First-principles data

formula & symmetry & case & method & result \\
\hline
MnNi5 intermetallic & Cmmm & (100) surface, 7.0 Å film & r2SCAN & surface energy 2.48 J/m2 \\
strontium calcium tantalum oxide (Sr2CaTaO6) & P2_1/c & substitutional Y on the Ca site (Y_Ca), 1 in 4 & r2SCAN & lattice constant a 5.806 Å; lattice constant b 5.940 Å; lattice constant c 10.11 Å; mean distance from the doped site to its 6 nearest neighbours 2.249 Å; change in volume per atom -0.470 % \\